La4Mg5Co2 [P2/m] by r2SCAN meta-GGA => shortest La–Co bond length 2.65 angstrom, shortest Mg–Co bond length 3.03 angstrom, shortest Mg–Mg distance 3.05 angstrom
SrLaAuSi3 [Fmmm] by r2SCAN meta-GGA => average interband ε₂ between 800 and 2500 nm 16